Computed values

We ran DFT-PBEsol on the CsCl-type RhAl(110) / C11b WSi2(110) junction (written bottom/top, 11:8 surface unit cells matched, mismatch strain up to 2.1%, each crystal twisted by 13° from the previous one (close-packed rows)) (remark: the same calculation in r2SCAN missed its lab check; an idealized interface) and found that its work of adhesion (WoA) at the bottom RhAl/top WSi2 interface is 3.17 J m⁻². We ran RPBE on the MnP-type NiSi(010) / 4 atomic planes of bcc Mo(110) / MnP-type NiSi(010) junction (bottom layer first, near-coincidence cell with 3, 13 and 3 surface unit cells, strain no more than 3.3%, twist angles between neighbouring crystals' close-packed directions θ_1 = 1°, θ_2 = 1°) (remark: the same calculation in r2SCAN missed its lab check; an idealized interface; a lower structure may exist) and found that its work of adhesion (W_adh) of the upper NiSi to the Mo interlayer is 3.34 J m⁻². When the Ta-terminated rock-salt TaN(111) / MnP-type NiSi(010) junction (listed from the bottom up, matched at 10:3 surface cells, strained by up to 1.7%, each crystal's close-packed rows turned from the last one's by 7°) is calculated with RPBE (remark: the same calculation in r2SCAN missed its lab check; an idealized interface; a lower structure may exist), the work of adhesion (WoA) at the bottom TaN/top NiSi interface is 3.61 J m⁻². When the fcc Rh(111) / 4 atomic planes of W2N (fcc metal with ordered N in half of its octahedral holes)(001) / fcc Rh(111) junction (stacking sequence from the bottom, 15:5:15 surface-cell match, coherency strain at most 2%, relative azimuthal rotation of close-packed rows between neighbours 4° then 4°, untwinned leads of identical orientation) is calculated with DFT-r2SCAN (remark: this method missed its lab check; an idealized interface; a layer is distorted or partly rebuilt; it has moments that may be an artifact; a lower structure may exist), the adhesion strength as work of adhesion, W2N to overlying Rh is 4.13 J m⁻². We ran RPBE on the bcc W(110) / Ti-terminated C49 TiSi2(010) junction (listed bottom to top, 9:5 surface-cell match, strain ≤ 1.8%, close-packed rows parallel) (remark: the same calculation in r2SCAN missed its lab check; an idealized interface; a lower structure may exist) and found that its work of adhesion of TiSi2 on W is 3.70 J m⁻². We ran DFT-r2SCAN on the hcp Ru(0001) / L12 Ni3Si(111) junction (listed from the bottom up, matched at 13:4 surface cells, strained by up to 0.2%, each crystal's close-packed rows turned from the last one's by 14°) (remark: this method missed its lab check; an idealized interface; it has moments that may be an artifact) and found that its work of adhesion of Ni3Si on Ru is 3.95 J m⁻². When the L12 Al3Sc(111) / 11 atomic planes of Ta-terminated rock-salt TaN(111) / L12 Al3Sc(111) junction (films in order from the bottom, supercell of 4/13/4 surface cells, strained ≤ 2.1% to match, close-packed rows of each film at 14° then 14° to those of the film below, lower and upper leads as twin variants) is calculated with RPBE (remark: the same calculation in r2SCAN missed its lab check; an idealized interface), the work of adhesion between the TaN and the upper Al3Sc is 3.10 J m⁻². When bcc-Mo(110)/rs-TaN(111)/bcc-Mo(110) with an Ta-terminated, 3-atomic-layer TaN film (bottom layer first, near-coincidence cell with 6, 5 and 6 surface unit cells, strain no more than 0.9%, twist angles between neighbouring crystals' close-packed directions θ_1 = 19°, θ_2 = 19°) is calculated with RPBE (remark: the same calculation in r2SCAN missed its lab check; an idealized interface), the adhesion strength as work of adhesion, TaN to overlying Mo is 4.54 J m⁻². We ran DFT-r2SCAN on 7 atomic layers of N-terminated rocksalt TiN(111) between CsCl-type RhAl(110) leads (bottom layer first, near-coincidence cell with 6, 10 and 6 surface unit cells, strain no more than 1.7%, twist angles between neighbouring crystals' close-packed directions θ_1 = 19°, θ_2 = 19°) (remark: this method missed its lab check; an idealized interface) and found that its work of adhesion between the TiN and the upper RhAl is 2.10 J m⁻². When the bcc Mo(110) / D513 Cu2Al3(11-20) junction (written bottom/top, 11:2 surface unit cells matched, mismatch strain up to 2.3%, each crystal twisted by 9° from the previous one (close-packed rows)) is calculated with DFT-r2SCAN (remark: this method missed its lab check; an idealized interface; a lower structure may exist), the work of adhesion of Cu2Al3 on Mo is 3.38 J m⁻². We ran DFT-PBEsol on the fcc-Cu(111)/B20-CoSi(001) interface (written bottom/top, 14:4 surface unit cells matched, mismatch strain up to 0.5%, each crystal twisted by 8° from the previous one (close-packed rows)) (remark: the same calculation in r2SCAN missed its lab check; an idealized interface) and found that its work of adhesion of CoSi on Cu is 3.01 J m⁻². When the L12 Al3Sc(111) / 4 atomic planes of bcc W(110) / L12 Al3Sc(111) junction (bottom → top, 3:12:3 in-plane cells, strain ε_max = 2.6%, 0° between close-packed rows, aligned leads) is calculated with RPBE (remark: the same calculation in r2SCAN missed its lab check; an idealized interface), the work of adhesion (W_adh) of the upper Al3Sc to the W interlayer is 3.44 J m⁻².